interstitial H near the interface of amorphous HfO2 on amorphous SiO2, 2.3 Å into the amorphous SiO2 from interface 2, bonded to 1 O at charge +1, bonded to 1 Si at charge -1 by r2SCAN (remark: one site in one model; a metastable level in HSE06; includes a wider rearrangement of the stack; the H stays a proton, with its electrons on the stack's own atoms; not converged with the cell's size; the same calculation in HSE06 missed its lab check) -> ε(0/-1) − E_VBM, a-HfO2 1.41 eV
hydrogen interstitial close to the amorphous HfO2/amorphous Al2O3 interface, 0.8 Å inside a-Al2O3 from interface 2, coordinated by 1 O (q = +1) or 2 Hf (q = -1) by TASK (remark: one site in one model; a metastable level in HSE06; the H stays a proton, with its electrons on the stack's own atoms; a charge may be bound only by the small cell; its depth differs with its charge; the same calculation in HSE06 missed its lab check) -> ε(+1/0) − E_VBM, a-HfO2 4.64 eV